Crystal	System	Functional	Remark	Result
Si–N bond-breaking reaction of Si(NHSiH3)F2-NHSiH3 (a cluster representing silicon nitride) with HF and HCl in water	3 further explicit waters, etchant at 1 mol/L, its parts already together, associative path	ωB97M-V/SMD//B3LYP-D4	this method missed its lab check	free-energy change at 25 °C on going from the isolated reactants to the third transition state (formation of the Si-O bond) -11.9 kJ mol⁻¹; ΔG(INT4) vs. separated reactants (adduct, 25 °C) -82.7 kJ mol⁻¹; ΔG‡ of TS4 (H transfer) measured from the separated reactants at 25 °C -67.2 kJ mol⁻¹; relative Gibbs energy of intermediate 5 (adduct, 25 °C, separated reactants = 0) -68.6 kJ mol⁻¹; ΔG(TS5, Si-N breaking) at 25 °C relative to separated reactants -25.6 kJ mol⁻¹; G_rel of the product complex (25 °C, reference: infinitely separated reactants) -79.0 kJ mol⁻¹
aqueous cleavage of the Si-N bond of Si(SiH3)3-NHSiH3 (a cluster model of silicon-rich nitride) by F⁻	3 further explicit waters, etchant at 1 mol/L, associative path	ωB97M-V/C-PCM//B3LYP-D4	this method missed its lab check; the vibrations don't confirm a saddle	relative Gibbs energy of TS3 (Si-N scission, 25 °C, separated reactants = 0) 79.0 kJ mol⁻¹
the aqueous cleavage of the Si-O bond of SiH2(GeH3)-OH (a cluster model of SiGe) by HF	3 further explicit waters, etchant at 1 mol/L, associative path	DLPNO-CCSD(T)/CBS//B3LYP-D4 plus ωB97M-V/SMD solvation	this method missed its lab check; no saddle was found, so a constrained structure stands in for it	relative Gibbs energy of TS3 (Si-O scission, 25 °C, separated reactants = 0) 15.2 kJ mol⁻¹
HO2⁻ attack on the Ta-N bond of TaO(OH)2-NHTaO(OH)2 in water, with the O-O bond of HO2⁻ kept intact (cluster model of an oxidised Ta nitride surface)	3 further explicit waters, etchant at 1 mol/L, a path on which the metal first binds the new group	ωB97M-V/SMD//B3LYP-D4	this method missed its lab check; in ωB97M-V/SMD it lies below a neighboring minimum, so is no barrier from that side; includes the metal's uptake of water; the metal may hold too few waters; forms with a further bridge, which can be much lower, were left out	G_rel of the 3rd TS (H transfer, T = 25 °C, zero at separated reactants) -193.6 kJ mol⁻¹
aqueous Si-N scission with OH⁻ as the etching species (SiF3-N(CH3)SiH3 cluster for SiCN)	3 further explicit waters, etchant at 1 mol/L, associative path	ωB97M-V/SMD//B3LYP-D4	this method missed its lab check; in ωB97M-V/SMD it lies below a neighboring minimum, so is no barrier from that side	G_rel of the 3rd TS (H transfer, T = 25 °C, zero at separated reactants) -28.3 kJ mol⁻¹; ΔG(TS4) vs. separated reactants (Si–N cleavage, 25 °C) -48.1 kJ mol⁻¹
aqueous Si-N bond-breaking etch reaction between two HF molecules and the Si(OH)F2-NHSiH3 cluster model of SiN_x	3 further explicit waters, etchant at 1 mol/L, its parts already together, associative path	ωB97M-V/C-PCM//B3LYP-D4	this method missed its lab check; no saddle was found, so a constrained structure stands in for it	relative Gibbs energy of TS3 (Si-N scission, 25 °C, separated reactants = 0) -0.1 kJ mol⁻¹
the aqueous cleavage of the Ga-O bond of [Ga(OH)3-OSi(OH)3]⁻ (a cluster model of a silicate of Ga) by HF2⁻	3 further explicit waters, etchant at 1 mol/L, a path on which the metal first binds the new group	ωB97M-V/C-PCM//B3LYP-D4	this method missed its lab check; continuum solvation is poor at so high a charge; includes the metal's uptake of water; the metal may hold too few waters; forms with a further bridge, which can be much lower, were left out	relative Gibbs energy of TS3 (Ga-O scission, 25 °C, separated reactants = 0) 25.6 kJ mol⁻¹
aqueous SiF3-OSiH3 + F⁻ reaction (Si–O cleavage, SiO2 cluster model)	4 further explicit waters, etchant at 1 mol/L, associative path	r2SCAN-D4/SMD//B3LYP-D4	this method missed its lab check; in ωB97M-V/SMD it lies below a neighboring minimum, so is no barrier from that side	TS3 Gibbs energy vs. free reactants (2 H transfers, 25 °C) -15.7 kJ mol⁻¹; ΔG‡ of TS4 (H transfer) measured from the separated reactants at 25 °C -16.4 kJ mol⁻¹
breaking of the Ti-O bond by aqueous F⁻ in titanium silicate modeled as the cluster Ti(OSiH3)2(OH)-OSiH3	3 further explicit waters, etchant at 1 mol/L, a path on which the metal first binds the new group	LC-ωPBE-D3(BJ)/SMD//B3LYP-D4	this method missed its lab check; the vibrations don't confirm a saddle; includes the metal's uptake of water; the metal may hold too few waters; forms with a further bridge, which can be much lower, were left out	relative Gibbs energy of TS3 (Ti-O scission, 25 °C, separated reactants = 0) 24.8 kJ mol⁻¹
Si–N bond cleavage by F⁻ in the silicon nitride cluster model Si(NH2)2(OH)-NH2 in aqueous solution	3 further explicit waters, etchant at 1 mol/L, associative path	ωB97M-V/SMD//B3LYP-D4	this method missed its lab check; in ωB97M-V/SMD it lies below a neighboring minimum, so is no barrier from that side	G_rel of the 3rd TS (H transfer, T = 25 °C, zero at separated reactants) 32.9 kJ mol⁻¹; ΔG(TS4) vs. separated reactants (Si–N cleavage, 25 °C) 30.5 kJ mol⁻¹
aqueous-phase scission of the silicon–oxygen bond in Si(OH)F2-OSiH3 (a molecular model for SiO2) by HF	no further explicit waters, etchant at 1 mol/L, associative path	LC-ωPBE-D3(BJ)/SMD//B3LYP-D4	this method missed its lab check; in ωB97M-V/SMD it lies below a neighboring minimum, so is no barrier from that side	relative Gibbs energy of TS3 (Si-O scission, 25 °C, separated reactants = 0) 22.9 kJ mol⁻¹
the aqueous cleavage of the Si-O bond of SiF3-OSiH3 (a cluster model of SiO2) by OH⁻	6 further explicit waters, etchant at 1 mol/L, associative path	PBE0-D3(BJ)/SMD//B3LYP-D4	this method missed its lab check; in ωB97M-V/SMD it lies below a neighboring minimum, so is no barrier from that side	TS3 Gibbs energy vs. free reactants (2 H transfers, 25 °C) -23.6 kJ mol⁻¹; ΔG‡ of TS4 (H transfer) measured from the separated reactants at 25 °C -25.8 kJ mol⁻¹